Calculated properties

[PBEsol on rescaled r²SCAN geometries] tetragonal Al3Ti (I4/mmm), freestanding 1.02-nm-diameter nanowire oriented along the [100] direction, D0₂₂ structure, 20 atoms per repeat, Al15Ti5 (remark: functionals differ widely on its moments): largest atomic magnetic moment = 0.28 μB, lowest atomic magnetic moment (negative if opposed to the largest) = 0.00 μB, net sum of the atomic magnetic moments (per 20-atom cell) = 0.87 μB
[PBEsol on rescaled r²SCAN geometries] tetragonal NbAs (I41md), free-standing (112) slab, 0.68 nm thick,, asymmetric slab of 6 atomic layers, ordered F adlayer (3.2 atoms/nm²) on the Nb-terminated top surface (remark: functionals differ widely on its moments): largest atomic magnetic moment = 0.28 μB, lowest atomic magnetic moment (negative if opposed to the largest) = -0.01 μB, net sum of the atomic magnetic moments (per 13-atom cell) = 0.60 μB
[r2SCAN] Ti (P63/mmc), free-standing 1.16 nm diameter [2-1-10] nanowire, 18 atoms per repeat (remark: partly reconstructed from the ideal cut; a lower magnetic state may have been missed; magnetic here, unlike the bulk, perhaps spuriously): largest atomic magnetic moment = 1.26 μB, lowest atomic magnetic moment (negative if opposed to the largest) = -1.17 μB, net sum of the atomic magnetic moments (per 18-atom cell) = 3.73 μB
[PBEsol on rescaled r²SCAN geometries] orthorhombic TiSi (Pnma), freestanding 1.02-nm-diameter nanowire oriented along the [010] direction, modeled as a periodic Ti10Si10 cell of 20 atoms: largest atomic magnetic moment = 0.57 μB, lowest atomic magnetic moment (negative if opposed to the largest) = -0.50 μB, net sum of the atomic magnetic moments (per 20-atom cell) = 0.31 μB
[PBEsol on rescaled r²SCAN geometries] tetragonal TiAl (P4/mmm), free-standing (111) slab, 2.31 nm thick,, 10 atomic layers thick, indices refer to the four-atom unit cell (remark: a lower magnetic state may have been missed; functionals differ widely on its moments): largest atomic magnetic moment = 0.51 μB, lowest atomic magnetic moment (negative if opposed to the largest) = -0.02 μB, net sum of the atomic magnetic moments (per 20-atom cell) = 1.14 μB
[r2SCAN] cubic Mo (Im-3m), cleavage fracture on a (100) plane decorated with Ru_Mo substitutional defects, Ru coverage 2.52 atoms nm⁻² or 1 per 4 primitive 1×1 cells, no net cell charge, cleavage through a 1.58 Å interlayer gap (remark: r2SCAN probably overstates the clean faces' magnetism): largest atomic magnetic moment (at a rigid opening of 2.2 Å) = 0.68 μB, largest atomic magnetic moment (rigidly separated, far apart) = 0.70 μB
[r2SCAN] hexagonal TaN (P-6m2), cleavage fracture on a (10-10) plane decorated with Pd_Ta substitutional defects, WC structure type, 2.95 Pd/nm² = 1 per 4 primitive 2D cells, no net cell charge, interplanar spacing at the cut 1.70 Å, terminations N and Ta on the two faces (remark: r2SCAN probably overstates the clean faces' magnetism): largest atomic magnetic moment (at a rigid opening of 1.4 Å) = 0.54 μB, largest atomic magnetic moment (at a rigid opening of 2.2 Å) = 0.61 μB, largest atomic magnetic moment (rigidly separated, far apart) = 0.60 μB
[r2SCAN] cubic TiN (Fm-3m), decohesion at a (100) layer of vanadium atoms substituting for titanium, 2.79 V/nm² (1 per 4 in-plane primitive cells), charge-neutral cell, cleaved between planes 2.12 Å apart, Ti and N in the outermost layer of both faces: largest atomic magnetic moment (at a rigid opening of 2.2 Å) = 1.66 μB, largest atomic magnetic moment (rigidly separated, far apart) = 1.67 μB
[r2SCAN] cubic OsSi (Pm-3m), freestanding 0.57-nm-diameter nanowire oriented along the [100] direction, modeled as a periodic Os3Si3 cell of 6 atoms (remark: magnetic here, unlike the bulk, perhaps spuriously; functionals differ widely on its moments; its moments gain little, and may vanish with more k-points): largest atomic magnetic moment = 0.29 μB, lowest atomic magnetic moment (negative if opposed to the largest) = -0.01 μB, net sum of the atomic magnetic moments (per 6-atom cell) = 0.38 μB